DFT results

According to MACE-MPA-0 (machine-learned potential), AlNb2W5 (space group Pm) has a mean atomic volume of 16.3 A^3/atom.
According to HISS, the (010) CdSiPAs surface (space group Cc, monoclinic) (4.1 Å thick film) has an IP of 6.15 eV.
At the DFT (r2SCAN) level, a neutral Ca-on-W antisite in CaW2B6 (space group Immm) (27-atom cell) shows an average nearest-neighbor outward relaxation at the defect site of 0.029 Å and a maximum change in position of a host atom of 0.160 Å.
According to hybrid DFT (HSE06), Tl substituting for Cd in a sheet of CdBr2 (1 in 12) has a substitutional energy of 1.60 eV.
According to DFT-LDA, a neutral interstitial H atom in MgZn6O7 (space group Cm, monoclinic) (simulation box of 28 atoms) has a theoretical largest energy gap near the Fermi level of 0.795 eV and a theoretical HOMO-LUMO gap of 0.000 eV.
According to WC, a Si dopant on an O site in modified-fluorite RuO2 (with 12.5% silicon) has a near-Fermi-level density of states (DOS, window half-width ≈ 0.4 eV) of 0.779 states/eV per atom.
According to rev-vdW-DF2, ordered HfMo0.5W0.5S2Te2 (space group Cm, monoclinic) has a near-Fermi-level density of states (DOS, window half-width ≈ 0.4 eV) of 0.431 states/eV per atom and a ΔE_mix vs. P3m1 HfMoS2Te2 and P3m1 HfWS2Te2 of -1.755 meV atom⁻¹.
According to DFT (PBEsol), a La dopant on a Ba site in BaSrBiSbO6 (space group R3, rhombohedral) (1 out of 4) has a substitutional energy of -0.24 eV.
According to PET-OMat-S (machine-learned potential), a Lu dopant on a Mo site in WC-type MoC (1 out of 18) has a substitutional energy of 1.82 eV.
According to rVV10, I substituting for Te (site 3 of 4) in WMo2VTe8 (space group Pmm2) (1 in 16) has a unit-cell edge length a of 3.608 Å, a b-axis length of 14.10 Å, a lattice parameter c of 6.268 Å, a mean distance between the dopant and its 3 nearest neighbours of 2.786 Å and a change in cell volume per atom of 0.146 %.
At the BEEF-vdW level, the (110) BeCN2 surface (space group I-42d, tetragonal) (13.6 Å thick film) shows an IP of 6.82 eV.
At the PBEsol+DMFT level, kagome-staircase Ni3V2O8 shows a largest long-lived d-shell local moment in the paramagnetic state of 1.841 Bohr magnetons and a maximum equal-time d-shell moment of 1.890 Bohr magnetons.
At the HISS level, a neutral Si vacancy in Mg2Ir2Si (space group P4/mbm, tetragonal) (simulation box of 40 atoms) shows a near-Fermi-level density of states (DOS, window half-width ≈ 0.4 eV) of 0.220 states/eV per atom.
At the r2SCAN+SOC level, a Mn dopant on a Rh site in Zr3Rh2PdAl3 (space group P31m, trigonal) (1 out of 6) shows a near-Fermi-level density of states (DOS, window half-width ≈ 0.4 eV) of 0.510 states/eV per atom.
According to PET-OMat-S (machine-learned potential), LaIrCoP2 (space group I-4m2, tetragonal) has an elastic stiffness c44 of 10.53 GPa and a Poisson's ratio (Hill) of 0.384.
At the SevenNet-0 (machine-learned potential) level, CaAlF6 (space group Fm-3m, cubic) shows a mean atomic volume of 17.0 A^3/atom.